PBE+D3(BJ) run on rhombohedral PbTiCl6 (R3) (remark: doubtful) finished: electron band mass = 5.77 m_e
DFT-PBEsol run on AlTaO4 (C2/c), +2.25% biaxial strain in the (001) plane (remark: doubtful) finished: electron band mass = 2.90 m_e
DFT (LDA) run on YInN2 (R-3m) finished: electron band mass = 0.17 m_e
DFT-PBEsol run on cubic NaH (sodium hydride) (Fm-3m), -1.2% [001] uniaxial strain finished: electron band mass = 0.46 m_e